DFT results

1. aqueous oxidation of the Si-Si bond of SiH(OH)-SiH2 in the ring SiH(OH)(SiH2)4 (a cluster model of amorphous silicon) by H2O2, reactants plus 3 explicit H2O, etchant conc. 1 M, multistep oxidative route: PBE0-D3(BJ)/SMD//B3LYP-D4 (remark: this method missed its lab check; the change with temperature is unreliable) log10 of the Eyring rate per bond in s⁻¹ (80 °C, 1 mol/L of etchant) 0.6
2. water attack on cluster-modeled SiO2 (Si(OH)3-OSiH3) with Si-O bond rupture in aqueous solution, no further explicit waters, etchant at 1 mol/L, associative path: DLPNO-CCSD(T)/CBS//B3LYP-D4 plus ωB97M-V/SMD solvation (remark: this method missed its lab check) Gibbs energy of the reactant complex relative to the separated reactants (25 °C) 10.2 kJ/mol, Gibbs energy of the first transition state relative to the separated reactants (Si-O forms, 25 °C) 106.5 kJ/mol, Gibbs energy of the intermediate relative to the separated reactants (adduct, 25 °C) 101.5 kJ/mol, Gibbs energy of the second transition state relative to the separated reactants (Si-O breaks and H transfer, 25 °C) 152.6 kJ/mol, Gibbs energy of the product complex relative to the separated reactants (25 °C) 32.4 kJ/mol
3. P adatom layer on the (111) face of iridium, lateral cell area: 1.03 nm²: rev-vdW-DF2 mean formation energy per adsorbate (13.6 per nm², against PH3(g) and H2(g)) -1.24 eV, mean formation energy per adsorbate (15.5 per nm², against PH3(g) and H2(g)) -1.02 eV, mean formation energy per adsorbate (17.4 per nm², against PH3(g) and H2(g)) -0.82 eV
4. dipolar dissociation (DD) channel e⁻ + AsOF → O⁻ + [AsF]⁺ + e⁻ (gas phase): PBE0-D3(BJ)//ωB97X-D3(BJ) (remark: not checked against measurements) thermochemical threshold energy at 0 K 13.34 eV
5. antipolar Pbca Hf0.5Zr0.5O2 (100) slab in vacuum (6 cation layers), 4 H2O adsorbed on each side of the slab per 27 Å² cell, Hf and Zr on alternating planes, indexed to a 10.0 × 5.2 × 5.1 Å bulk cell: r2SCAN+rVV10 (remark: not checked against measurements) surface stress along the cell's 5.06 Å edge (positive if tensile) -2.71 N/m, surface stress perpendicular to the cell's 5.06 Å edge (positive if tensile) -2.22 N/m, magnitude of the shear surface stress along the cell's 5.06 Å edge 0.00 N/m
6. pristine InP (110) facet, Cl atom (bonded to Hf, and to In of the surface; one of 2 alike) of intact adsorbed HfCl4, θ = 0.68 nm⁻²: r2SCAN ΔSCF on r2SCAN+rVV10 geometries (remark: its lab check passed, but had no case like this) core-level Cl 2p3/2 binding energy (from the vacuum level of the adsorbate-free surface, calibrated to one measured line) 203.87 eV
7. monoclinic hafnia in P2_1/c, monoclinic, Ru interstitial (Ru_i), charge -1, spin 1/2, about C1 symmetry, nucleus: Ru with 4 O at 2.04 to 2.28 Å and 5 Hf at 2.59 to 2.76 Å, part of the defect and with the most spin: r2SCAN on HSE06 geometries (remark: transition-metal guests' couplings missed their lab check; this charge is never the stable one; the orbital term is left out, and may be large) isotropic ¹⁰¹Ru hyperfine coupling a -104 MHz, axial ¹⁰¹Ru hyperfine coupling b (A∥ = a + 2b) -20.6 MHz
8. gaseous AsCl2(SMe)⁻, doublet, anion of: dichloro(methanethiolato)arsine: ωB97X-D3(BJ) shortest As-Cl distance (center to ligand) 2.434 Å, longest As-Cl distance (center to ligand) 2.498 Å, As-S distance 2.232 Å, Cl-As-Cl angle 180 degrees, smallest Cl-As-S angle 83 degrees, largest Cl-As-S angle 96 degrees
9. low-density amorphous structure of InGaZnO4 at 5.53 grams per cubic centimetre, In atom (bonded to 5 O; 4.00 Å from the defect) at an O vacancy holding one H (charge +1; as H on metal; the missing O was bonded to 1 Ga and 2 Zn; nearest metals Zn at 2.1 Å, Ga at 2.2 Å, Zn at 2.5 Å, Zn at 3.3 Å and Ga at 3.8 Å): LAK on r2SCAN geometries (remark: such values missed their lab check, which had only other elements; a learned potential made the glass; includes a lasting rearrangement of the glass) quadrupole coupling C_Q of ¹¹⁵In -249 MHz
10. gaseous GeF4(SMe2), name: (dimethyl sulfide)tetrafluorogermanium: binary-encounter-Bethe (BEB) theory on Hartree-Fock orbitals with an ωB97M-V threshold (remark: not checked against measurements) total electron-impact ionization cross section at 12 eV 0.180 Å², total electron-impact ionization cross section at 15 eV 0.651 Å², total electron-impact ionization cross section at 20 eV 2.58 Å², total electron-impact ionization cross section at 30 eV 7.17 Å², total electron-impact ionization cross section at 50 eV 11.9 Å², total electron-impact ionization cross section at 70 eV 13.5 Å²
11. D023-ZrGa3 in I4/mmm, r2SCAN structure: PBEsol + Boltzmann transport with a constant mean free path (remark: not checked against measurements) transverse orbital magnetoresistance Δρ/ρ (averaged over three axes, with field times mean free path at 100 T nm) 1.5 %, transverse orbital magnetoresistance Δρ/ρ (averaged over three axes, with field times mean free path at 1000 T nm) 42 %, longitudinal orbital magnetoresistance Δρ/ρ (averaged over three axes, with field times mean free path at 100 T nm) 0.89 %, longitudinal orbital magnetoresistance Δρ/ρ (averaged over three axes, with field times mean free path at 1000 T nm) 23 %
12. Cl loss from MoCl4* to give MoCl3* and Cl* on the Si-terminated (10-11) facet of hexagonal-phase MoSi2: r2SCAN+rVV10//rev-vdW-DF2 (remark: the same calculation in rev-vdW-DF2 missed its lab check; the surface itself rearranges; the barrier may be too low, as DFT didn't follow the whole path) activation barrier from the adsorbed reactant 0.19 eV, energy of the transition state relative to the gas-phase reactant -2.28 eV
13. amorphous In-Ga-Zn-O (In:Ga:Zn = 2:1:1), Ga atom (bonded to 4 O at 1.82 to 1.88 Å), quenched, defect-free, sample ID 3: r2SCAN with semicore states (remark: such values missed their lab check; a learned potential made the glass) quadrupole coupling C_Q of ⁷¹Ga 19.4 MHz
14. gas-phase dissociative electron attachment e⁻ + W(tBu)Cl5 → WCl5⁻ + tBu: ωB97M-V//ωB97X-D3(BJ) (remark: not checked against measurements; far from the other functionals) thermochemical threshold energy at 0 K -3.12 eV
15. SiCl4 adsorbed on bare α-Al2O3(0001), coverage 0.73 per nm², reacted: split into SiCl3 (on Al and O) and Cl (on Al), 1 Si-Cl bond opened: rev-vdW-DF2//r2SCAN+rVV10 (remark: not checked against measurements; other products may be lower) reactive adsorption energy from the gas (negative if exothermic) -1.97 eV
16. breaking of the Hf-O bond in a cluster model of HfO2, Hf(OH)3-OHf(OH)3, on reaction with HF2⁻ in the aqueous phase, 1 further explicit water, etchant at 1 mol/L, a path on which the metal first binds the new group: PBE0-D3(BJ)/SMD//B3LYP-D4 (remark: this method missed its lab check; the change with temperature is unreliable; the metal has fewer neighbors than in many solids, so may react far more easily than its film; the metal may hold too few waters; with so few waters the separated reactants lie too high, so the etchant seems too reactive; ωB97M-V's barriers on metals are below measured ones; forms with a further bridge, which can be much lower, were left out) log10 of the Eyring rate per bond in s⁻¹ (80 °C, 1 mol/L of etchant) 4.6
17. [Cu(SO4)(OH)]2− in water, linear, singlet, ligand bound by 1 sulfuryl O; ligand, in any protonation state: sulfate: ωB97M-V/SMD//B3LYP-D4 with no outer waters intrinsic atomic orbital charge on Cu 0.67 e, intrinsic atomic orbital charge on the SO4 ligand -1.85 e, intrinsic atomic orbital charge on the hydroxide ligand -0.82 e, intrinsic atomic orbital charge on the most positive H 0.368 e
18. formation of CH3* and SiH* from SiHCH3* on (021)-oriented C49-TiSi2 with silicon termination (axis convention a < c < b): RPBE//rev-vdW-DF2 activation barrier from the adsorbed reactant 1.22 eV
19. cubic Al1 Mo3 in Pm-3n, cubic, neutral Al vacancy (VAl), reference state for the removed atom: pure Al: DFT-r2SCAN (remark: not checked against measurements) defect formation energy 3.80 eV
20. splitting of surface-bound AlH2(acac) into AlH2 and acac adsorbates on the CoAl(110) surface terminated by aluminum and cobalt, acac: acetylacetonate: RPBE//rev-vdW-DF2 (remark: a much lower path may exist) activation barrier from the adsorbed reactant 2.89 eV, energy of the transition state relative to the gas-phase reactant 0.37 eV
21. O interstitial in an amorphous In-Zn mixed oxide (In:Zn = 1:3 by moles of metal), at the position where it settles into a peroxide moiety at charge 0, one O threefold coordinated by Zn at 1.98, 2.04 and 2.42 Å, the other twofold at 1.98 and 2.04 Å: DFT-r2SCAN (remark: a learned potential made the glass; not checked against measurements, and a related check on crystals missed; a single hole may be bound too weakly; one site in one model) effective correlation energy U -0.32 eV
22. B-O bond cleavage in [BF3-OH]⁻ by HF in aqueous solution, extra explicit H2O: 3, etchant: 1 mol/L, pathway: direct, no adduct: B3LYP-D4/C-PCM (remark: this method missed its lab check) Gibbs energy rise at 25 °C (between the two points that set ωB97M-V's barrier) 116.5 kJ/mol
23. wurtzite gallium nitride, Li-F pair (Li_Ga–F_i), lowest formation energy configuration for each q: DFT-HSE06 (remark: not checked against measurements) transition level above valence band (-1/-2) 2.16 eV, pressure coefficient of the transition level's height above the valence band (-1/-2) 9 meV/GPa, pressure coefficient of the transition level's depth below the conduction band (-1/-2) 30 meV/GPa
24. reaction Ru(tmm)(CO)3(g) + CH3OH(g) → Ru(s) + CH3C(CH2)CH3(g) + HCHO(g) + 3 CO(g), tmm: trimethylenemethane: rev-vdW-DF2 (remark: this method missed its lab check, putting depositions too far uphill) electronic reaction energy 2.44 eV, reaction free energy with each gas at 1 bar (200 °C) 0.02 eV, reaction free energy with each gas at 1 bar (300 °C) -0.43 eV, reaction free energy with each gas at 1 bar (400 °C) -0.87 eV
25. orthorhombic rhodium silicide (RhSi) in Pnma, orthorhombic, (111) face, outer planes as cut: Rh/Si2/Rh/Si at depths of 0.0/0.1/0.3/0.4 Å, axes: 5.6 × 3.1 × 6.4 Å: optB88-vdW//rev-vdW-DF2 (remark: not checked against measurements) surface energy 2.10 J/m²
26. cyclo[CCHCHCHCH] adsorbed on Al/Sc-terminated Al3Sc(111): optB88-vdW//rev-vdW-DF2 (remark: the same calculation in rev-vdW-DF2 missed its lab check) formation energy (against CH4(g) and H2(g)) 4.85 eV
27. gaseous BMe2(NSi2H6)⁻, doublet, anion of: (disilylamino)dimethylborane: ωB97X-D3(BJ) (remark: the ion is at best metastable) Hirshfeld charge on the B atom 0.01 e, Hirshfeld charge on each methyl ligand -0.20 e, Hirshfeld charge on the disilylamido ligand -0.60 e, Hirshfeld spin population on the B atom 0.43, Hirshfeld spin population on each methyl ligand 0.09, Hirshfeld spin population on the disilylamido ligand 0.38
28. the gas-phase dissociation Cu(OH)(Me-amd) → Cu(Me-amd) + OH, Me-amd: N,N'-dimethylacetamidinato: B2GP-PLYP-D3(BJ)//ωB97X-D3(BJ) (remark: not checked against measurements) bond dissociation energy at 0 K 2.61 eV
29. tetragonal zirconium silicate (ZrSiO4) in I4_1/amd, tetragonal, vacancy-vacancy pair (VO–VO), lowest formation energy configuration for each q: DD-r2SCAN (remark: the supercell may bias an open shell's anisotropy; not checked against measurements) lowest principal value of the elastic dipole (positive if it expands the crystal) (charge +1, Fermi level at the valence band top) -9.9 eV, middle principal value of the elastic dipole (positive if it expands the crystal) (charge +1, Fermi level at the valence band top) -5.0 eV, highest principal value of the elastic dipole (positive if it expands the crystal) (charge +1, Fermi level at the valence band top) 0.4 eV
30. wurtzite zinc oxide, Al-N pair (AlZn–NO), charge 0, Cs symmetry, local vibrational mode: the 7th highest of 9, in a phonon gap: DFT-r2SCAN share of the mode's kinetic energy (on a Zn 1.94 Å from the defect's N, the lower in share of 2 such) 0.07, share of the mode's kinetic energy (on an O 1.81 Å from the defect's Al, the 3rd highest in share of 3 such) 0.06, angle of the motion from the c axis (for the defect's Al) 72 degrees
31. amorphous In-Ga-Zn-O (In:Ga:Zn = 1:1:4), hydroxyl's O at an O vacancy holding two H (charge +2): HSE06 on r2SCAN geometries (remark: such values missed their lab check; a learned potential made the glass) size of the quadrupole coupling C_Q of ¹⁷O (mean over 4 sites) 5.68 MHz, size of the quadrupole coupling C_Q of ¹⁷O (lowest of 4 sites) 5.48 MHz, size of the quadrupole coupling C_Q of ¹⁷O (highest of 4 sites) 5.91 MHz, scatter (1σ) of the size of the quadrupole coupling C_Q of ¹⁷O (over 4 sites) 0.19 MHz
32. Re_Mo defect in a free-standing 2H-MoTe2 monolayer: rev-vdW-DF2 most stable charge with Fermi level in mid gap 1 e